DFT results

[harmonic transition-state theory on RPBE//rev-vdW-DF2] adsorbed H₂O₂ → adsorbed OOH + adsorbed H on Ir(111) bearing 2.5 Me-amd ligands per nm², 1.61 nm² cell, Me-amd: N,N'-dimethylacetamidinate: log10 of the forward rate constant in s⁻¹ (200 °C) = 6.1, log10 of the forward rate constant in s⁻¹ (300 °C) = 7.1, log10 of the forward rate constant in s⁻¹ (400 °C) = 7.8
[PBEsol ΔSCF on r2SCAN+rVV10 geometries] bare AlN(10-10) surface, W atom (bonded to 6 C) of intact adsorbed W(CO)6, at a coverage of 1.08/nm² (remark: its lab check passed, but had no case like this; its calibration, in a metal, may not carry over; at best metastable, as a reacted form is lower; a bond of the surface opens; less sure for a transition metal in a compound): core-level W 4f7/2 binding energy (from the vacuum level of the adsorbate-free surface, calibrated to one measured line) = 35.54 eV
[ωB97M-V/SMD//B3LYP-D4] the aqueous cleavage of the Si-Si bond of Si(SiH3)3-SiH3 (a cluster model of silicon) by OH⁻ with N(CH3)4⁺, 3 further explicit waters, etchant at 1 mol/L, its parts already together, associative path (remark: this method missed its lab check): electronic energy of the product complex relative to the separated reactants = -106.7 kJ/mol
[r²SCAN] cubic MgO (Fm-3m), Mg-site Os (Os_Mg), overall spin moment 1 μB when the defect charge is +1, 0 μB when it is 0 (remark: this method missed its lab check): transition level above valence band (+1/0) = 2.82 eV, transition level below conduction band (+1/0) = 2.87 eV
[r2SCAN ΔSCF] amorphous-phase In₂O₃, O atom (of a hydroxyl; neighbours In at 2.35 Å (which has 7 O), In at 2.43 Å (5 O), In at 2.46 Å (5 O); H at 0.969 Å; 0.97 Å from the defect) at interstitial H (charge -1; as a hydroxyl; nearest metals In at 2.6 Å, In at 2.7 Å, In at 2.8 Å, In at 2.8 Å and In at 2.9 Å) (remark: a learned potential made the glass; metals trap two of the electrons, and in HSE06 such forms are almost never as stable as charge +1; includes a lasting rearrangement of the glass; without the cell's charged background, about 0.2 eV higher per unit of positive charge): core-level O 1s binding-energy shift (relative to its element's mean in the defect-free film) = 1.04 eV
[PBEsol on r2SCAN+rVV10 geometries] shorted metal-ferroelectric-metal structure of Pca2_1 Hf₀.₅Zr₀.₅O₂(001) with Ti-terminated TiN(111) as top and bottom electrodes, 8 cation planes thick, ordered alloy, rock-salt TiN strained to fit the film, single domain, polarization counted from cubic fluorite, with Si in place of all the outermost cations at its top interface, polarized away from the top interface (remark: not checked against measurements; an interface reacted; the film became distorted at an interface): out-of-plane electric field in the film (negative if it opposes the polarization) = -6.5 MV/cm
[r2SCAN molecular dynamics] WSe₂ in the monolayer limit, one impact of a neutral 25 eV Ar atom, incident along the normal, aimed at a point 0.1 Å from the highest W atom, on a line that passes 1.84 Å from Se at the top and 1.87 Å from Se at the top, slab at 0 K, at the moment of the greatest force on the projectile (remark: one trajectory, not a mean): force on the projectile = 20.8 eV/Å, distance from the projectile to the nearest W atom = 1.91 Å, depth of the projectile (below the host's highest atom, negative above it) = -0.18 Å, kinetic energy of the projectile = 0.04 eV
[RPBE-D3//r2SCAN+rVV10] SiH3(NMe2) adsorbed on bare monoclinic ZrO2(001), undissociated, 0.93 molecules/nm² (remark: not checked against measurements; the surface is metastable, as it has a lower form; at best metastable, as a reacted form is lower in r2SCAN+rVV10): adsorption energy (negative if bound) = -1.26 eV